DFT (r2SCAN) gives an O vacancy with added N near the interface of amorphous SiO2 on amorphous InGaZnO4 (model 2) (1.2 Å into the amorphous InGaZnO4 from interface 1) (remark: one site in one model; the defect moves or rebonds away from this site; a nearby site is lower; a lower structure may be missing; not checked against measurements) an Eb(N) at constant q = +2 (vs. free N atom, Eb > 0 means bound) of 2.42 eV, a binding energy of N relative to a free N atom (positive if bound), Fermi level at midgap of amorphous InGaZnO4 of 3.01 eV and a N binding energy with EF at the conduction band edge of a-InGaZnO4 (free-atom reference, positive = bound) of 4.32 eV.
B2GP-PLYP-D3(BJ)//ωB97X-D3(BJ) predicts that the gas-phase EI fragmentation MoH4 + e⁻ → [MoH3]⁺ (rearrangement ion) + H + 2e⁻ (remark: not checked against measurements) has an Eth (thermochemical, 0 K) of 9.85 eV.